DFT results

* ordered Cs<sub>0.5</sub>Rb<sub>0.5</sub>CuF<sub>3</sub> [I422, no. 97]: GGA-PBEsol Voigt–Reuss–Hill shear modulus 18.46 GPa, modulus of elasticity (Hill average) 46.86 GPa, ω<sub>max</sub>(Γ) of the simulation cell 512.9 cm⁻¹, ΔE<sub>mix</sub> vs. I4/mcm CsCuF<sub>3</sub> and I4/mcm RbCuF<sub>3</sub> 8.219 meV/atom, Poisson's ratio (Hill) 0.269, speed of sound (longitudinal, polycrystalline) 3.416 km s⁻¹
* LiGaSeS [I212121]: AM05 (remark: doubtful: it includes the strain energy of another functional's geometry) enthalpy of formation -0.93 eV per atom